DFT results

DD-PBE0 on HSE06 geometries run on GaN, potassium incorporated on the gallium sublattice, charge -1, spin 1/2, about Cs symmetry, nucleus: K with 5 N at 2.33 to 3.12 Å, part of the defect, 2.33 Å from the atom with the most spin finished: quadrupole coupling eQVzz/h of ³⁹K = 4.82 MHz, net spin on the atom (in its Voronoi cell) = 0.043 electrons
HSE06 run on wurtzite ZnO (P63mc), K on Zn's site, charge 0, spin 1/2, about Cs symmetry, nucleus: K with 5 O at 2.39 to 3.16 Å, part of the defect, 2.39 Å from the atom with the most spin finished: quadrupole coupling eQVzz/h of ³⁹K = 4.52 MHz, field-gradient asymmetry η = 0.14, net spin on the atom (in its Voronoi cell) = 0.023 electrons, net p spin on the atom (in its PAW sphere) = 0.015 electrons, net d spin on the atom (in its PAW sphere) = 0.003 electrons